Calculated properties

HSE06 gives Al2 O6 W1 [P-31m, no. 162] a ΔEf of -2.66 eV per atom.